Computed values

Si–N bond scission by aqueous HF/CH3COOH in the SiN_x model cluster Si(NH2)3-NH2, 3 further explicit waters, etchant at 1 mol/L, its parts already together, associative path
functional: PBE0-D3(BJ)/SMD//B3LYP-D4
remark: this method missed its lab check; ωB97M-V's Si-N barriers are far below those from measured etch rates
Gibbs free energy of activation ΔG‡ at 25 °C for the greatest climb from the reactants or any previously reached minimum (whether or not on the path): 41.4 kJ mol⁻¹
base-10 logarithm of the per-bond Eyring rate in s⁻¹ at 25 °C and a pre-associated etchant concentration of 1 mol L⁻¹: 5.5

gaseous Zn(EtCp)2, name: bis(ethylcyclopentadienyl)zinc
functional: PBE0-D3(BJ)//ωB97X-D3(BJ)
remark: not checked against measurements
IE_v: 7.21 eV
adiabatic ionization energy: 6.91 eV
AEA with rearrangement upon electron attachment: 0.49 eV
VDE of the rearranged anion: 1.81 eV

hydroxyl-covered alpha-Al2O3(0001) with 15.3 OH groups per square nanometer in bridging positions, etch step *Al + *OH + HF(g) + NH3(g) → *Al-F + H2O(g) + NH3(g) (HF turning OH into H2O, with NH3 as the proton's relay), 1.37 nm² cell
functional: rev-vdW-DF2//r2SCAN+rVV10
remark: not checked against measurements; a lower path may exist; a surface atom is also pulled from its site
forward activation barrier starting from the adsorbed reactant: 1.61 eV
ETS − E_separated reactants: 0.35 eV
Ea,rev (from an intermediate): 0.49 eV

aqueous [Ga(C2H4NO2)(H2O)4]²⁺, octahedral, singlet, ligand bound by 1 O on N and 1 carbonyl O, protonated at amide N; ligand, in any protonation state: acetohydroxamate
functional: ωB97M-V/SMD//B3LYP-D4 with no outer waters
Wiberg bond order from Ga to the ligand's O on N: 0.53
Wiberg bond order from Ga to the ligand's carbonyl O: 0.45
lowest Ga–O(H2O) WBI: 0.36
largest Wiberg index between gallium and any aqua ligand: 0.39

amorphous InGaZnO4 with a surface OH density of 6.9 nm⁻², F atom (no bond to the surface; accepting an H bond from O) of reacted NF3 (split into FNO (with O from the slab, with no bond to the surface), F (on Ga and Zn) and F (on Ga)), coverage 0.86 per nm²
functional: r2SCAN ΔSCF on r2SCAN+rVV10 geometries
remark: not checked against measurements; one small patch, and a learned potential made the glass; the surface is metastable, as it has a lower form; other products may be lower; less sure, as electrons probably drifted into a level that the hole pulls down
F 1s core-level shift with respect to N-bound F in gaseous NF3: -5.56 eV
screening contribution to the F 1s binding energy shift with respect to F bound to N in gaseous NF3: -2.42 eV

aqueous-phase Ge–H bond breaking by F⁻ attack on a Ge(GeH3)3–H cluster representing germanium, 3 further explicit waters, etchant at 1 mol/L, direct path with no adduct
functional: r2SCAN-D4/SMD//B3LYP-D4
remark: this method missed its lab check; ωB97M-V's barriers for Ge and SiGe are far above those from measured etch rates
Δ‡G at 25 °C (greatest increase from the reactants or any preceding local minimum): 157.9 kJ mol⁻¹
log10 of the reaction rate per bond in 1/s from the Eyring equation at 25 °C with 1 M etchant: -14.9

Fe on free-standing graphene with a quadruple vacancy formed by removing one C and its three nearest neighbours, where it lands, in a periodic sheet of 68 atoms
functional: r2SCAN+rVV10
E_vac − EF on the atom's side: 4.50 eV

a-In-Ga-O (cation ratio In:Ga = 1:1), Ga atom (bonded to 4 O; 3.60 Å from the defect) at interstitial H (charge -1; as H on metal; nearest metals In at 1.7 Å, In at 2.0 Å, Ga at 3.2 Å, Ga at 3.5 Å and In at 3.5 Å)
functional: DFT-r2SCAN
remark: such values missed their lab check; a learned potential made the glass; usually not the lowest form at this charge; includes a lasting rearrangement of the glass
⁷¹Ga C_Q: 20.2 MHz
electric-field-gradient (EFG) asymmetry η: 0.36

Σ3 (771)/(113)[1-10] asymmetric tilt grain boundary in fcc Au
functional: DFT-r2SCAN
distance from the center of the largest interstitial hole to the nearest nucleus: 2.21 Å

4H-polytype SiC, (000-1) surface with bilayer steps, remaining dangling bonds terminated by H, reaction SiH3CH3(g) → SiH2CH3* + H* (dissociative adsorption; SiH2CH3 goes to the C atom and H to the Si atom) at an atom of a step's edge and a top atom bonded to it (bare Si and bare C), 2.62 nm² cell
functional: transition-state theory on RPBE//r2SCAN+rVV10
remark: r2SCAN+rVV10 missed its lab check on barriers
base-10 logarithm of the per-site rate (s⁻¹, per free site) of barrier crossing from the gas at 1 Torr and 1100 °C: -0.3
base-10 logarithm of the per-site rate (s⁻¹, per free site) of barrier crossing from the gas at 1 Torr and 1350 °C: 0.1
base-10 logarithm of the per-site rate (s⁻¹, per free site) of barrier crossing from the gas at 1 Torr and 1600 °C: 0.3

amorphous HfO2 with 6.7 OH per nm², methanethiol adsorbed, 1.19 nm² cell
functional: optB88-vdW//r2SCAN+rVV10
remark: not checked against measurements; one patch of a glass that a learned potential made
E_ads of the molecule (negative = bound): -0.88 eV

supported Pd_6 cluster on Ru(0001) with a quarter-monolayer (2×2) adlayer of hcp-site O, lowest form found, unreacted with the surface
functional: RPBE
remark: the same calculation in r2SCAN+rVV10 missed its lab check; a larger cell may hold a lower, longer shape; rests on an intact structure that is metastable against reacting with the surface
per-atom dissociation energy of the supported cluster into isolated adatoms: 0.06 eV
detachment energy of one atom to an isolated adatom: -0.01 eV
cohesive energy per atom of the adsorbed cluster, including its bonding to the surface, vs. free atoms (positive = bound): 2.69 eV
fragmentation energy into adsorbed clusters of 4 and 2 atoms: 0.26 eV
fragmentation energy into adsorbed clusters of 3 and 3 atoms: 0.12 eV